Computed values

[HISS] an O vacancy with added NH near the interface of amorphous Al2O3 on amorphous In3GaZn2O8, 0.4 Å into the amorphous In3GaZn2O8 from interface 1 (remark: one site in one model; a lower structure may be missing; its depth differs with its charge; not checked against measurements): binding energy of NH at the defect relative to a free NH radical (positive if bound), same charge +2 before and after = 1.47 eV